CH3CH(CH3)OH* dissociation to CH3CH(CH2)OH* + H* on CH3/Ru(0001) with 5.9 CH3 species/nm², supercell area of 1.02 nm²; RPBE//rev-vdW-DF2 (remark: the reactant is unbound in this method, so this means little); activation energy (Ea) relative to the adsorbed reactant state 1.16 eV
reaction Ru(CH3C(O)CHC(CH2)O)(acac)2* → Ru(acac)2* + CH3C(O)CHC(CH2)O* on Al/Ru-terminated RuAl(110), acac: acetylacetonate; r2SCAN+rVV10//rev-vdW-DF2 (remark: the same calculation in rev-vdW-DF2 missed its lab check; a much lower path may exist; the saddle is mainly another motion than the bond's breaking; the slab's lower magnetic state isn't used); activation energy (Ea) relative to the adsorbed reactant state 1.16 eV
the reaction N2O* → N2* + O* on Mo(110) precovered with 10.7 O per nm², 1.12 nm² cell; RPBE//rev-vdW-DF2 (remark: the layer rearranges into a higher form than its reference, and a lower one may exist; an adsorbed state may be short-lived; it may split as it lands; the layer has a lower arrangement that the search missed); activation energy (Ea) relative to the adsorbed reactant state 0.13 eV
decomposition of surface-bound CH3OH to surface-bound CH2OH and hydrogen adatom on Rh(100); RPBE//rev-vdW-DF2; activation energy (Ea) relative to the adsorbed reactant state 0.72 eV; transition-state energy referenced to the vapor-phase reactant 0.64 eV
reaction Ir(EtCp)(cod)* → Ir(cyclo[C(CHCH3)CHCHCHCH])(cod)* + H* on Ir(211), cod: 1,5-cyclooctadiene; rev-vdW-DF2 (remark: this method missed its lab check; an adsorbate's ring lies on the surface, and has nearly left its metal); activation energy (Ea) relative to the adsorbed reactant state 0.73 eV
AlClI* dissociating to AlI* + Cl* on Al/Cu-terminated θ-CuAl2(101); optB88-vdW//rev-vdW-DF2 (remark: the same calculation in rev-vdW-DF2 missed its lab check; the surface itself rearranges); activation energy (Ea) relative to the adsorbed reactant state 0.41 eV
surface reaction Hf(NH3)Cl2(ads) → Hf(HCl)(NH2)Cl(ads) on HfN(100) with Hf/N termination; r2SCAN+rVV10//rev-vdW-DF2 (remark: the same calculation in rev-vdW-DF2 missed its lab check; only an estimate, as no saddle converged); activation energy (Ea) relative to the adsorbed reactant state 1.71 eV
the reaction CHCHN* → HCN* + CH* on Ni/Si-terminated NiSi(010) (axes b < a < c); RPBE//rev-vdW-DF2 (remark: the barrier may be too low, as DFT didn't follow the whole path); activation energy (Ea) relative to the adsorbed reactant state 1.27 eV